Calculated properties

Crystal, System, Theory, Remark, Result
"a 6-atom Re cluster on Si(111), with one CH3 on each top Si atom", "lowest form found, unreacted with the surface", r2SCAN+rVV10, this method missed its lab check; rests on an intact structure that is metastable against reacting with the surface, "binding energy per atom relative to isolated adatoms (positive = bound) 4.11 eV; E_(N−1) + E_1 − E_N (adsorbed clusters and isolated adatom) 7.38 eV; E_frag (4 + 2 atoms, fragments adsorbed) 8.94 eV; E_frag (3 + 3 atoms, fragments adsorbed) 10.30 eV"
"4-atom Bi cluster on clean Ge(100), p(2×2) asymmetric-dimer reconstruction", "lowest form found, unreacted with the surface", HSE06+D3(BJ)//r2SCAN+rVV10, the same calculation in r2SCAN+rVV10 missed its lab check; may include a change of the surface itself, binding energy per atom relative to isolated adatoms (positive = bound) 0.67 eV